Calculated properties

amorphous gallium-zinc oxide (1:1 Ga:Zn), O atom (bonded to 1 Ga and 3 Zn; 3.24 Å from the defect) at an O vacancy holding one H (charge -1; as H on metal; the missing O was bonded to 1 Ga and 2 Zn; nearest metals Zn at 1.5 Å, Zn at 2.1 Å, Ga at 2.7 Å, Ga at 2.9 Å and Ga at 3.4 Å)
functional: r²SCAN
remark: not checked against measurements; a learned potential made the glass; metals trap two of the electrons; without the cell's charged background, about 0.2 eV higher per unit of positive charge; with the core hole its sign may differ
O 1s binding energy shift in the initial-state approximation, relative to the O mean in the pristine film: 0.40 eV
ΔE_B(O 1s, initial state) with respect to the same site in the defect-free cell: -0.20 eV

low-density a-InGaZnO₄ (ρ = 5.53 g/cm³), In atom (neighbours O at 2.06, 2.19, 2.24 and 2.32 Å; H at 1.73 Å; nearest metal Zn at 2.94 Å; 1.73 Å from the defect) at an O vacancy with one H 4.3 Å away (charge +1; as H on metal; the missing O was bonded to 3 Ga and 1 Zn; the metals nearest to the vacant site are Ga at 2.1 Å, Zn at 2.2 Å, Ga at 2.4 Å, Ga at 2.5 Å and Ga at 3.1 Å)
functional: HSE06 ΔSCF on r²SCAN geometries
remark: not checked against measurements; a learned potential made the glass; the structure isn't a minimum in HSE06; without the cell's charged background, about 0.2 eV higher per unit of positive charge
XPS chemical shift ΔE_b of the In 3d level relative to its mean in the defect-free film: 0.19 eV

bare monoclinic HfO2(001), ordered monolayer of the phosphonic acid C7H9O3P (R-PO(OH)2 → RPO3H* + H*, R = benzyl, H* on a surface anion), 2.53 molecules per nm², 2 per cell
functional: optB88-vdW on rev-vdW-DF2 geometries
remark: this kind of calculation missed its lab check; such changes were mostly too negative; the surface may rebuild to a lower form; protons moved, so the layer isn't quite the equation's product; includes a rearrangement of the surface
work function change upon coating (vacuum level shift, no band bending): -1.85 eV

interstitial F near the interface of amorphous HfO2 on amorphous InGa3Zn2O8, 5.4 Å into the amorphous InGa3Zn2O8 from interface 1, bonded to 1 Ga at charge +1, bonded to 2 Zn at charge -1
functional: HSE
remark: one site in one model
M_tot (spin) for charge state -1: 0.00 μB
shortest bond distance from the F atom, to a neighbouring Zn, charge state -1: 1.985 Å
IAO atomic charge of F for the defect in charge state -1: -0.71 e

(2×1)-reconstructed Si(100) carrying one Cl on every dimer atom, etch step (*Si)2SiCl2 + Br(g) → (*Si)SiBrCl2 + *Si• (Br• breaking the Si-Si back bond; once the site has reacted with 1 Cl2), simulation cell with a 1.18 nm² cross-section parallel to the surface
functional: r²SCAN+rVV10
remark: includes the strain of a crowded layer; without the halogen atom's spin-orbit coupling
change in zero-point energy from the separated reactants to the transition state: 0.00 eV
zero-point energy change upon adsorption prior to reaction: 0.01 eV

Si₂CN₄ [Aea2, #41], Nb substitutional on Si
functional: HSE
remark: the carriers may be the host's own; a charge may not be stable; a further charge may be stable; this method missed its lab check
lowest stable net charge: -2 e

PtAl₂ [Fm3̄m, #225], unsupported (100) film with a thickness of 1.08 nm, made, 7-layer slab, Al-terminated on both sides
functional: PBEsol on rescaled r²SCAN geometries
remark: this method missed its lab check on elements' work functions
work function: 3.98 eV

amorphous oxide with a metal composition of In:Ga:Zn = 3:2:1, Ga atom (bonded to 4 O; 2.57 Å from the defect) at interstitial H (charge -1; as a hydroxyl; nearest metals In at 2.6 Å, Ga at 2.6 Å, In at 2.6 Å, In at 2.6 Å and Ga at 2.9 Å)
functional: LAK on r²SCAN geometries
remark: such values missed their lab check; a learned potential made the glass; it may ionize in a larger cell; metals trap two of the electrons, and in HSE06 such forms are almost never as stable as charge +1
quadrupole interaction constant C_Q of the ⁷¹Ga nucleus: 5.8 MHz